First-principles data

- MFM capacitor at 0 V (ferroelectric: Pca21 Hf₀.₅Zr₀.₅O₂ (001), both electrodes: W (001)), single-domain ordered-alloy slab with 8 cation planes, bcc tungsten strained to fit it, atomically abrupt interfaces, polarization measured from the cubic fluorite structure: r2SCAN+rVV10 (remark: not checked against measurements; the electrode is strained by up to 5.2%) out-of-plane electric field in the film (negative when opposite to the polarization) 1.1 MV/cm
- short-circuited Mo(111)/Hf₀.₅Zr₀.₅O₂(001)/Mo(111) capacitor with a polar Pca2_1 film, single-domain ordered-alloy slab with 8 cation planes, bcc molybdenum strained to fit it, atomically abrupt interfaces, polarization measured from the cubic fluorite structure: RPBE on r2SCAN+rVV10 geometries (remark: not checked against measurements; the electrode is strained by up to 6.3%; an electrode reconstructed) out-of-plane electric field in the film (negative when opposite to the polarization) 4.2 MV/cm